First-principles data

| crystal | space group | case | theory | remark | result |
|---|---|---|---|---|---|
| a bilayer of GaSe-type Ga2SSe (S-Ga-Ga-Se from the bottom) sliding from AbbA BccB to AbbA CaaC stacking | - | sites lettered from the bottom, anions in capitals | r2SCAN+rVV10 | not checked against measurements | magnitude of the electrostatic potential step across a lone GaSe-type Ga2SSe layer on this lattice 0.216 V; change in the electrostatic potential step (vacuum above minus below) 23.2 mV; switchable 2D polarization (half the magnitude of the change in the vertical dipole per area) 0.103 pC/m; interlayer binding energy (in AbbA BccB stacking) 15.10 meV/Å²; sliding barrier (out of AbbA BccB stacking) 14.33 meV per unit cell; sliding barrier per area (out of AbbA BccB stacking) 1.232 meV/Å² |
| monoclinic hafnium(IV) oxide | - | Al–Ba defect pair (AlHf–BaHf), in the q = -3 charge state | r²SCAN | such values missed their lab check | initial-state O 1s binding-energy shift from the perfect crystal (one atom 4.5 Å from the defect's centre) -0.98 eV |
| F⁻-mediated aqueous cleavage, with NH₄⁺, of the Si-Si bond of SiF₂-Si on a cage edge, in a ten-atom silicon cluster model capped with H mimicking a (100) face | - | associative reaction path, 1 M etchant as a preformed complex, 3 added explicit waters | ωB97M-V/SMD//B3LYP-D4 | this method missed its lab check | gas-phase electronic part of the Gibbs energy barrier at 25 °C 56.0 kJ/mol; continuum solvation part of the Gibbs energy barrier at 25 °C -2.9 kJ/mol; zero-point part of the Gibbs energy barrier at 25 °C -1.4 kJ/mol; thermal enthalpy part of the Gibbs energy barrier at 25 °C 0.2 kJ/mol; entropic (-TΔS) part of the Gibbs energy barrier at 25 °C -3.3 kJ/mol |
| germanium | - | Al–S defect pair (AlGe–SGe), at the experimental lattice parameters, charge state +1 | r²SCAN | - | Bader charge of Ge (mean over 3 atoms 3.1 Å from the defect's centre, the lower in value of 2 sorts there) -0.49 e; Bader charge of Ge (mean over 3 atoms 3.1 Å from the defect's centre, the higher in value of 2 sorts there) 0.21 e; Bader charge of Ge (mean over 7 atoms 4.2 Å from the defect's centre) 0.00 e; Bader charge of Ge (mean over 3 atoms 5.0 Å from the defect's centre) 0.00 e |
| amorphous SiO₂ on an amorphous InGaZnO₄ substrate | - | O atom (bonded to 2 O at 1.40 to 1.41 Å with an angle of 107°; bonded to the added O; 6.2 Å into the amorphous InGaZnO4 from the other interface) at interstitial O (charge +2; 6.2 Å into the amorphous InGaZnO4 from the interface) in a stack | r2SCAN ΔSCF on HSE06 geometries | atoms' shifts narrowly missed their lab check; one small model of the interface; includes a wider rearrangement of the stack; an unsure alignment; atoms move off their sites | core-level O 1s binding-energy shift (relative to the same atom without the defect) 5.42 eV |
| the reaction SiH2Cl2* → SiHCl2* + H* on Si-terminated MnP-type RhSi(011) (axes b < a < c) precovered with 8.8 Cl per nm² | - | 1.58 nm² cell | RPBE//rev-vdW-DF2 | the layer rearranges into a higher form than its reference, and a lower one may exist; an adsorbed state may be short-lived | reverse activation barrier from the separately adsorbed products 0.91 eV |
| dissociation of adsorbed O₃ into adsorbed O₂ and O on O-precovered Rh(211) (7.5 O atoms per nm²) | - | slab area 1.07 × 10⁻¹⁴ cm² per cell | r2SCAN+rVV10//rev-vdW-DF2 | not checked against measurements; a stray imaginary mode, so a lower structure may lie near; an adsorbed state may be short-lived; it may split as it lands; the slab's lower magnetic state isn't used | reaction energy (each species adsorbed separately) -1.90 eV |
| Si(110), with one H on each top Si atom | - | ordered monolayer of the alkene C8H8 (Si-H* + R-CH=CH2 → Si-CH2CH2R*, R = phenyl), 4.79 molecules per nm², 2 per cell | rev-vdW-DF2 | this kind of calculation missed its lab check | monolayer thickness (from the uncoated surface's top atom to the molecules', not counting H) 6.9 Å |
| a-Ga₂O₃ | - | O atom (bonded to 3 Ga; 3.61 Å from the defect) at interstitial H (charge -1; as a hydroxyl; nearest metals Ga at 2.4 Å, Ga at 2.4 Å, Ga at 2.5 Å, Ga at 3.0 Å and Ga at 3.2 Å) | HSE06 on r2SCAN geometries | such values missed their lab check; a learned potential made the glass; metals trap two of the electrons | quadrupole coupling C_Q of ¹⁷O 5.48 MHz |
| reaction Ir(MeCp)(chd)* → Ir(cyclo[C(CH2)CHCHCHCH])(chd)* + H* on Ir(211) precovered with 1.6 (MeCp) per nm² | - | 1.82 nm² cell, chd: 1,3-cyclohexadiene | harmonic transition-state theory on RPBE//rev-vdW-DF2 | may be too fast, as any rise to the separated fragments isn't counted | log10 of the reaction probability per collision from the gas (300 °C, if the layer doesn't block it) -17.6 |
| indium gallium zinc oxide | P2/m | Ga–O defect pair (Ga_Zn–Oᵢ), cation-ordered cell, M = 0 μB at charge +1, M = 1 μB at charge 0, metastable structure in charge state +1 | HSE | a lower electronic state was found; one charge is never the lowest (negative U); the pair isn't bound at some charges; one vibration describes it poorly; from an extrapolated curve; such values missed their lab check | Huang Rhys factor (charge 0, from the geometry of charge +1) 130 |
| amorphous GaZnO_x (Ga/Zn = 1/1) | - | O atom (bonded to 2 Ga and 1 Zn; 3.73 Å from the defect) at an O vacancy (charge 0; the missing O was bonded to 2 Ga and 1 Zn; nearest metals Ga at 1.5 Å, Ga at 1.7 Å, Zn at 2.5 Å, Ga at 3.5 Å and Ga at 3.8 Å) | HSE06 on r2SCAN geometries | such values missed their lab check; a learned potential made the glass | quadrupole coupling C_Q of ¹⁷O 6.67 MHz |
| abstraction Ta(CH₃O)₅(g) + NH₂(g) → Ta(CH₃O)₄(HCHO)(g) + NH₃(g) | - | - | ωB97M-V//ωB97X-D3(BJ) | - | Eckart tunneling factor at the highest transition state (100 °C) 1; Eckart tunneling factor at the highest transition state (200 °C) 1; Eckart tunneling factor at the highest transition state (300 °C) 1; Eckart tunneling factor at the highest transition state (400 °C) 1 |
| SiH₃N(CH₃)₂* → SiH₂N(CH₃)₂* + H* step on a NiSi(111) slab with Ni/Si termination and 1.9 Me-amd per nm² already adsorbed | - | 1.54 nm² cell, Me-amd: N,N'-dimethylacetamidinate | harmonic transition-state theory on optB88-vdW//rev-vdW-DF2 | the same calculation in rev-vdW-DF2 missed its lab check on clean surfaces' barriers; the layer rearranges into a higher form than its reference, and a lower one may exist; an adsorbed state may be short-lived; the search may have missed a lower arrangement of the layer; may be too fast, as any rise to the separated fragments isn't counted | log10 of the forward rate constant in s⁻¹ (200 °C) 9.4; log10 of the forward rate constant in s⁻¹ (300 °C) 10.1; log10 of the forward rate constant in s⁻¹ (400 °C) 10.6 |
| Si–Si oxidation reaction between the HO₂⁻ anion and the SiH(SiH₃)₂–SiH₃ molecular cluster model of silicon in water | - | +4 explicit H₂O, c(etchant) = 1 mol/L, stepwise oxidation, alternative to the most favorable path found | LC-ωPBE-D3(BJ)/SMD//B3LYP-D4 | this method missed its lab check | Gibbs energy barrier at 25 °C (largest rise from the reactants or any minimum reached first) 82.0 kJ/mol |
| bare Au(111) surface | - | band of the antisymmetric C-H stretch of CH3 bonded to N (4 modes per cell) at the reacting site after the step SiMe3(NMe2) → SiMe3* + NMe2*, computational cell 1.2 nm² in area | GGA-PBEsol | such values missed their lab check in r2SCAN+rVV10; the real surface's full reconstruction is left out; the product may have lower forms | harmonic wavenumber (intensity-weighted mean) 2923 cm-1 |
| gaseous MoO2H(iPr-amd) | - | name: (N,N'-diisopropylacetamidinato)hydridodioxomolybdenum | r2SCAN-D4//ωB97X-D3(BJ) | not checked against measurements | vertical ionization energy 8.18 eV; adiabatic ionization energy (the cation is rearranged) 6.31 eV; adiabatic electron affinity 0.97 eV; anion vertical detachment energy 2.05 eV |
| monoclinic ZrO2 | P21/c | La on Zr's site, net spin 1 μB at charge 0 and 0 μB at charge -1 | HISS | the same atoms are lower as another defect; such barriers missed their lab check, and real ones can be far lower | classical capture barrier from the configuration-coordinate curves (electron capture at charge 0) 1.18 eV; Marcus capture barrier (electron capture at charge 0) 1.89 eV |
| WC | P-6m2 | Bi migration by the vacancy mechanism, on C's site, paired with a vacancy of C | optB86b-vdW on r2SCAN geometries | the same calculation in r2SCAN missed its lab check | activation energy of diffusion at a fixed vacancy concentration 3.72 eV |
| a-In₂O₃ | - | O atom (bonded to 3 In; 3.48 Å from the defect) at an O vacancy holding two H (charge 0; as two H on metals; the missing O was bonded to 3 In; nearest metals In at 2.2 Å, In at 2.3 Å, In at 2.4 Å, In at 3.2 Å and In at 3.2 Å) | r²SCAN | such values missed their lab check; a learned potential made the glass; the sign means little, as η is near 1 | quadrupole coupling C_Q of ¹⁷O 3.14 MHz; field-gradient asymmetry η 0.92 |
| Fe on Hf's site in free-standing monolayer 1T-HfSe2 | - | - | r2SCAN+rVV10 + SOC | such values missed their lab check | transition level above valence band (-1/-2) 0.94 eV; transition level below conduction band (-1/-2) -0.16 eV; transition level relative to the vacuum level (-1/-2) -4.77 eV |
| rhombohedral perovskite lanthanum aluminium oxide | - | Au atom occupying a La lattice site (AuLa) | HSE | a charge may not be stable | lowest stable charge -4 e |
| HfO₂ (amorphous) on WS₂ (monolayer) | - | Hf atom (bonded to 7 O at 2.01 to 2.39 Å; 2.9 Å from the defect's centre; 2.5 Å into the amorphous HfO2 from the interface) at interstitial H (charge +1; 0.5 Å into the amorphous HfO2 from the interface) in a stack | HSE06 ΔSCF on HSE06+D3(BJ) geometries | atoms' shifts narrowly missed their lab check; one small model of the interface; the frozen core made Hf's shifts 21% too large in test molecules | core-level Hf 4f binding-energy shift (relative to the mean line inside the amorphous HfO2 without the defect) 0.47 eV |
| O vacancy with 2 added H atoms near the amorphous ZrO₂/amorphous Al₂O₃ interface | - | distance from interface 1 into the amorphous Al₂O₃: 0.1 Å | HISS | one site in one model; one charge is only metastable; the glass itself may hold the carrier; the same calculation in HSE06 missed its lab check | transition level above valence band of amorphous ZrO2 (-1/-2) 5.91 eV |